Simulation summary

With LAK with a full core hole on r²SCAN geometries, we obtain for an O atom (neighbours Ga at 1.89 Å (which has 4 O), Zn at 2.11 Å (5 O), In at 2.19 Å (6 O), In at 2.43 Å (5 O)) in amorphous multicomponent oxide with In, Ga and Zn cations in a mole ratio of 2:3:1 (undefected host, quenched structure no. 5, broadening width 1 eV, energies corrected to reproduce the experimental peak in ZnO) (remark: such values missed their lab check; a learned potential made the glass) an E_onset (O K-edge, σ = 0.25 Mb) of 531.49 eV, a centroid energy of the O K-edge absorption spectrum between 528 and 548 eV of 538.35 eV, an O K-edge NEXAFS peak position (1st of 3) of 533.0 eV, an O K-edge absorption peak energy (2nd of 3 peaks) of 537.7 eV and an E_peak (O K-edge absorption, peak 3 of 3) of 540.4 eV.

With r2SCAN meta-GGA, we obtain for a substitutional P impurity at the S site (P_S) in zinc-blende ZnS (space group F-43m, No. 216) (spin magnetic moments of 0 and 1 μB in charge states +3 and +2, respectively) (remark: it has rearranged away from the named sites; one charge is never the lowest (negative U); one vibration describes it poorly; one charge would lose its carrier to a band; such values missed their lab check) an accepting-mode phonon energy ħΩ for charge state +3, along the +3/+2 configuration coordinate of 30 meV, a HR factor, q = +2, starting at the q = +3 geometry of 100, an accepting-mode phonon energy ħΩ for charge state +2, along the +3/+2 configuration coordinate of 22 meV and an emission FWHM at 0 K for electron capture in charge state +3 of 0.34 eV.